Calculated properties

crystal	space group	case	method	remark	result
ordered Hf0.5Zr0.5O2	Pc, no. 7	W_Hf-Si_Hf associate, polar orthorhombic phase, Hf and Zr in alternate (001) planes, charge -1, spin 3/2, about C1 symmetry, nucleus: O with 2 Zr at 2.00 to 2.14 Å and 1 W at 2.06 Å, 2.06 Å from the atom with the most spin	HSE06	the sign means little, as η is near 1	quadrupole coupling eQVzz/h of ¹⁷O 2.32 MHz; field-gradient asymmetry η 0.93
amorphous In-Ga-Zn-O (In:Ga:Zn = 5:1:6)	-	Zn atom (with a share of the trapped electrons; neighbours O at 2.08, 2.11 and 2.17 Å; nearest metal Zn at 2.60 Å; 1.56 Å from the defect) at an O vacancy (charge 0; the missing O was bonded to 4 Zn; nearest metals Zn at 1.6 Å, Zn at 1.6 Å, Zn at 1.7 Å, Zn at 2.1 Å and Ga at 3.5 Å)	r²SCAN	a learned potential made the glass	gain of s electrons in the atom's sphere (relative to the same atom without the defect) 0.06
amorphous In-Ga-Zn-O (In:Ga:Zn = 1:3:2)	-	O atom (of a hydroxyl; neighbours Ga at 1.88 Å (which has 5 O), In at 2.59 Å (6 O); H at 0.968 Å; 0.97 Å from the defect) at interstitial H (charge +1; as a hydroxyl; nearest metals Ga at 2.4 Å, Zn at 2.6 Å, In at 3.0 Å, Ga at 3.1 Å and Zn at 3.3 Å)	HSE06 on r²SCAN geometries	such values missed their lab check; a learned potential made the glass; the sign means little, as η is near 1	quadrupole coupling C_Q of ¹⁷O 7.46 MHz; field-gradient asymmetry η 0.85
α-cristobalite SiO2(101) with 4.9 single silanols per nm²	-	band of the C-C stretch of CH3 bonded to C (mixed with the torsion of OH bonded to Si; the lower in wavenumber of 2 such; one mode per cell) at the reacting site after the step O-HfCl3* + tBuOH → O-HfCl2(OtBu)* + HCl (earlier: HfCl4 binds at O-H and loses Cl as HCl), 1.6 nm² cell	PBEsol	such values missed their lab check in r2SCAN+rVV10; the product may have lower forms	harmonic wavenumber 773 cm-1
Nb2 on θ-TaN(0001) terminated by a full NH layer in place of the next N	-	unreacted with the surface	RPBE	the same calculation in r2SCAN+rVV10 missed its lab check; rests on an intact structure that is metastable against reacting with the surface; an idealized termination	energy of the heaped or upright form less the flat-lying form 1.63 eV
near-interface H interstitial in Si3N4/Si(111)	-	depth 2.4 Å in Si (interface 1), bonded to 1 Si in charge state +1 and to 1 Si in charge state -1	TASK	one site in one model; a metastable level in HSE06; the same calculation in HSE06 missed its lab check	transition level above valence band of Si (0/-1) 0.78 eV
α-Al2O3	R-3c	Y on Al's site next to Y on Al's site, charge +1, spin 1/2, about C1 symmetry, nucleus: Y with 8 O at 2.07 to 3.00 Å, part of the defect, 4.12 Å from the atom with the most spin	HSE06	the isotropic part lacks core polarization	principal ⁸⁹Y hyperfine value (smallest in size) -7.12 MHz; principal ⁸⁹Y hyperfine value (middle in size) -7.21 MHz; principal ⁸⁹Y hyperfine value (largest in size) -20.2 MHz
single Zr atom adsorbed on clean AlN(10-10)	-	-	transition-state theory on HSE06//r²SCAN+rVV10 with r²SCAN+rVV10's prefactor	the same calculation in r2SCAN+rVV10 missed its lab check on barriers; assumes that the spin changes freely along the path	rate per path of hopping in the second easiest direction (25 °C) 4.4e-35 s⁻¹; rate per path of hopping in the second easiest direction (100 °C) 1.6e-25 s⁻¹; rate per path of hopping in the second easiest direction (250 °C) 1.3e-14 s⁻¹; rate per path of hopping in the second easiest direction (400 °C) 1.4e-08 s⁻¹
product-side complex in the gas-phase protolytic ligand exchange Al(CH3)2Cl + H2O2 → Al(CH3)(OOH)Cl + CH4	-	calculated as a singlet	PBE0-D3(BJ)//ωB97X-D3(BJ)	not checked against measurements	enthalpy at 298 K relative to the separated reactants -147.4 kJ/mol
ZrB2	P6/mmm, no. 191	Li_Zr	optB86b-vdW on r²SCAN geometries	not checked against measurements; may not be converged with the cell's size	solution energy (against bulk Li and bulk Zr) 3.07 eV
amorphous HfO2 with 6.7 OH per nm², then modified (added HCl: 0.8 per nm²)	-	recoil ejection of HfCl from the surface, simulated at 0 K in a 1.19 nm² cell, one trajectory: HfCl (6 Hf-O bonds to the surface, Hf 3.26 Å below the highest atom) kicked as a whole along the outward normal with 20.41 eV, the departing fragment being the kicked atoms plus any ligands held on them, less any that have broken away	r²SCAN molecular dynamics	may be off, as the trajectory didn't conserve energy well; a learned potential made the glass	kinetic energy of the departing fragment along the normal (at 125.8 fs) 4.24 eV; kinetic energy of the departing fragment along the normal (at 154.3 fs) 3.73 eV; kinetic energy of the departing fragment along the normal (at 182.8 fs) 2.75 eV; kinetic energy of the departing fragment along the normal (at 212.8 fs) 2.68 eV; kinetic energy of the departing fragment along the normal (at 245.8 fs) 2.54 eV; kinetic energy of the departing fragment along the normal (at 283.3 fs) 1.83 eV
non-crystalline In-Ga oxide of metal composition In:Ga = 2:1	-	O atom (bonded to 3 In and 1 Ga at 1.90 to 2.31 Å), quenched structure 5, no defects	r²SCAN	such values missed their lab check; a learned potential made the glass	quadrupole coupling C_Q of ¹⁷O -2.43 MHz; field-gradient asymmetry η 0.61
clean silicon (100) surface with p(2×2) dimer buckling	-	band of the rock of CH3 bonded to C (mixed with the rock of CH3 bonded to N; rock of CH2 bonded to C and N; the higher in wavenumber of 2 such; one mode per cell) at the reacting site after the step Hf(NEtMe)4 → Hf(NEtMe)3* + NEtMe*, cell covering 1.2 square nanometres	rev-vdW-DF2	the product may have lower forms	harmonic wavenumber 1191 cm-1
amorphous In-Ga-Zn-O (In:Ga:Zn = 3:2:1)	-	In atom (bonded to 6 O; 3.62 Å from the defect) (the lower in shift of 2 such) at an O vacancy (charge 0; the missing O was bonded to 2 In and 1 Ga; nearest metals In at 1.7 Å, In at 1.9 Å, Ga at 2.6 Å, Ga at 3.1 Å and Ga at 3.4 Å)	r²SCAN	not checked against measurements; a learned potential made the glass; with the core hole its sign may differ	initial-state In 1s binding-energy shift (relative to its element's mean in the defect-free film) -0.62 eV; initial-state In 1s binding-energy shift (relative to the same atom without the defect) -0.22 eV
non-crystalline Ga-Zn oxide of metal composition Ga:Zn = 1:1	-	Ga atom (bonded to 5 O; 2.66 Å from the defect) at interstitial H (charge -1; as a hydroxyl; nearest metals Zn at 2.4 Å, Zn at 2.5 Å, Ga at 2.6 Å, Ga at 2.7 Å and Zn at 2.7 Å)	LAK on r²SCAN geometries	such values missed their lab check; a learned potential made the glass; metals trap two of the electrons; includes a lasting rearrangement of the glass	quadrupole coupling C_Q of ⁷¹Ga 11.8 MHz
non-crystalline In-Zn oxide of metal composition In:Zn = 5:1	-	O atom (bonded to 3 In; to 4 In without the defect; 3.82 Å from the defect) at interstitial H (charge -1; as a hydroxyl; nearest metals In at 2.6 Å, In at 2.8 Å, In at 2.8 Å, In at 2.8 Å and In at 2.8 Å)	LAK on r²SCAN geometries	such values missed their lab check; a learned potential made the glass; it may ionize in a larger cell; metals trap two of the electrons, and in HSE06 such forms are almost never as stable as charge +1; includes a lasting rearrangement of the glass	quadrupole coupling C_Q of ¹⁷O 4.67 MHz
Te-site-doped CdTe (F-43m) with 9.0×10²⁰ N atoms per cm³ (6.25% of that sublattice)	-	non-SOC calculation, ordered array of charge-neutral dopants, undoped r2SCAN+rVV10 cell parameters	r²SCAN	not checked against measurements	Fermi level below the valence band edge (undoped host with as many holes in jellium) 0.196 eV
O diffusion along the Σ7 (321)[-111] symmetric tilt grain boundary in bcc Mo	-	-	RPBE	the same calculation in r2SCAN missed its lab check	segregation energy from its most stable site in bulk Mo (negative if bound) -2.23 eV
bare (0001)-oriented β-Si3N4 surface	-	F atom (bonded to C; F-C 1.30 Å; one of 2 alike) of intact adsorbed hexafluorobutadiene, surface coverage 0.67 nm⁻²	HSE06 ΔSCF on r²SCAN+rVV10 geometries	its lab check passed, but had no case like this; the surface is metastable, as it has a lower form; at best metastable, as a reacted form is lower; less sure, as electrons probably drifted into a level that the hole pulls down	core-level F 1s binding energy (from the vacuum level of the adsorbate-free surface, calibrated to one measured line) 695.04 eV
the reaction Ru(cymene)(chd)* → Ru(cymene)* + chd* on Ru(10-15) precovered with 5.9 CO per nm²	-	1.69 nm² cell, chd: 1,3-cyclohexadiene, cymene: p-cymene	rev-vdW-DF2	this method missed its lab check on clean surfaces' barriers	energy of the transition state less that on the clean surface, both relative to the gas 1.42 eV
La diffusion along the Rh(111)/Al-terminated α-Al2O3(0001) coincidence interface	-	near-coincidence 3:1 cell, rotated through 30°, Al2O3 layer under -2.2% and -2.2% in-plane strain	r²SCAN	this method missed its lab check; an idealized interface; the cell's two interfaces act on each other across the thin layer	activation energy including any defect formation (along [-101]) 2.59 eV; activation energy including any defect formation (along [1-21]) 2.59 eV; activation energy in the easiest direction minus the bulk's -0.11 eV; activation energy in the easiest direction minus the bulk's, plus the segregation energy -3.37 eV
non-crystalline In-Ga oxide of metal composition In:Ga = 3:1	-	H atom (neighbours Ga at 1.57 Å (which has 3 O), In at 2.37 Å (6 O); nearest O at 2.61 and 2.71 Å) at interstitial H (charge -1; as H on metal; nearest metals Ga at 1.6 Å, In at 2.4 Å, In at 3.1 Å, In at 3.3 Å and Ga at 3.6 Å)	HSE06 on r²SCAN geometries	such values missed their lab check, which had only other elements; a learned potential made the glass; usually not the lowest form at this charge; includes a lasting rearrangement of the glass	quadrupole coupling C_Q of ²H 0.072 MHz; field-gradient asymmetry η 0.12
amorphous In-Ga-Zn-O (In:Ga:Zn = 2:3:1)	-	O atom (neighbours Ga at 1.91 Å (which has 4 O), Ga at 2.12 Å (4 O), In at 2.15 Å (5 O), In at 2.57 Å (6 O); 2.4 Å from the defect) at an O vacancy (charge 0; the missing O was bonded to 2 In and 2 Ga; nearest metals In at 1.9 Å, Ga at 1.9 Å, Ga at 2.4 Å, In at 2.4 Å and In at 3.6 Å), broadening width 1 eV, energies corrected to reproduce the experimental peak in ZnO	LAK with a full core hole on r²SCAN geometries	such values missed their lab check; a learned potential made the glass	onset of the O K-edge absorption (where the cross-section reaches 0.25 Mb) 531.55 eV; centroid of the O K-edge absorption (over 528 to 548 eV) 537.94 eV; peak energy of the O K-edge absorption (1st of 3 peaks) 533.3 eV; peak energy of the O K-edge absorption (2nd of 3 peaks) 536.8 eV; peak energy of the O K-edge absorption (3rd of 3 peaks) 538.9 eV
bare GaP(110)	-	neutral Te atom on P's site, cell cross-section 1.25 nm² parallel to the surface	r²SCAN+rVV10	this method missed its lab check; may include the trapping of the dopant's carrier	segregation energy from the sixth atomic layer to the top atomic layer (negative if favourable) -1.43 eV; segregation energy from the sixth atomic layer to the second atomic layer (negative if favourable) -0.44 eV; segregation energy from the sixth atomic layer to the third atomic layer (negative if favourable) -0.43 eV; segregation energy from the sixth atomic layer to the fourth atomic layer (negative if favourable) -0.23 eV
a free-standing (001) film of 6 cation layers cut from polar orthorhombic (Pca21) ZrO2	-	polar axis c, 1×2 cell, with 2 × (OH⁻ added on the positive face and H⁺ added on the negative face), doped with 1 Zn for Zr and 1 O vacancy per 53 Å² cell, dopants in the outermost cation layer at the polarization's positive face	r²SCAN+rVV10	this method missed its lab check; the doped film is only metastable; the doped film is only metastable with the dopants in the middle; includes a rearrangement of a face with the dopants in the middle	segregation energy from the film's middle (negative if favorable) -0.383 eV per Zn
diffusion of the pair of substitutional Mg and a vacancy on Ti sites along the (011) twin boundary in C54 TiSi2	-	with a the shortest axis and c the longest	PBEsol	not checked against measurements	migration barrier (along [100]) 4.12 eV; migration barrier (along [01-1]) 2.94 eV; migration barrier in the easiest direction minus the bulk's -1.07 eV; migration barrier in the easiest direction minus the bulk's, plus the segregation energy -2.19 eV
gaseous WBr5	-	name: tungsten pentabromide	G0W0@ωB97X-D3(BJ)//ωB97X-D3(BJ)	not checked against measurements	binding energy of occupied level 13 (counted from the highest, with levels of like energy grouped) 23.7 eV; binding energy of occupied level 14 (counted from the highest, with levels of like energy grouped) 24.4 eV; binding energy of occupied level 15 (counted from the highest, with levels of like energy grouped) 25.1 eV
amorphous In-Ga-Zn-O (In:Ga:Zn = 1:4:1)	-	O atom (bonded to 1 Ga and 2 Zn; 2.90 Å from the defect) at an O vacancy holding one H (charge +1; as H on metal; the missing O was bonded to 1 In and 2 Ga; nearest metals Ga at 1.8 Å, Ga at 1.9 Å, In at 2.4 Å, Ga at 3.2 Å and Ga at 3.5 Å)	r²SCAN	not checked against measurements; a learned potential made the glass; without the cell's charged background, about 0.2 eV higher per unit of positive charge; with the core hole its sign may differ	initial-state O 1s binding-energy shift (relative to its element's mean in the defect-free film) -0.52 eV; initial-state O 1s binding-energy shift (relative to the same atom without the defect) 0.16 eV
O vacancy near the interface of SiO2 on polar 4H-SiC surfaces	-	1.2 Å into the amorphous SiO2 from interface 2, the C face, (000-1), of 4H-SiC against SiO2, total charge 0, reaction: Si-Si + H2O → Si-OH + H-Si	HISS	one path at one site in one model; the top is that of the reactants' approach, before the bond breaks; the bond breaks after this top; not checked against measurements	forward barrier 0.09 eV; reverse barrier 2.61 eV
NiAl	Pm-3m, no. 221	vacancy-assisted La migration, substitutional on the Ni site, paired with V_Ni	r²SCAN	this method missed its lab check; may not be converged with the cell's size	activation energy of diffusion at a fixed vacancy concentration 1.50 eV
HfO2/SiO2/strained-Si0.5Ge0.5(001) stack (Si in-plane lattice parameter)	-	Hf atom (bonded to 7 O at 1.96 to 2.40 Å; 0.3 Å into the amorphous SiO2 from the SiO2/HfO2 interface nearest the channel's lower face) in a stack	HSE06 ΔSCF	atoms' shifts narrowly missed their lab check; one small model of the interface; the alloy is an ordered stand-in; a final state kept from drawing electrons into an empty level; the frozen core made Hf's shifts 21% too large in test molecules; includes this model's interface dipole	core-level Hf 4f binding-energy shift (relative to the mean line inside the amorphous HfO2) 0.05 eV
a-SnO2 with interstitial H	-	site-averaged	HSE06 (relaxed in HSE06) + transition-state theory with r²SCAN prefactors	a learned potential made the glass; not checked against measurements	log10 of the lowest-barrier hop's rate per second (charge +1, the proton moves to another O, at 100 °C) 5.3; log10 of the lowest-barrier hop's rate per second (charge +1, the proton moves to another O, at 250 °C) 7.4; log10 of the lowest-barrier hop's rate per second (charge +1, the proton moves to another O, at 400 °C) 8.6